Compound; Space group; Case; Method; E_surf [J/m²]
KTiS2; R3m; (11-20) surface, 5.3 Å film; PET-OMAD-S (machine-learned potential); 0.48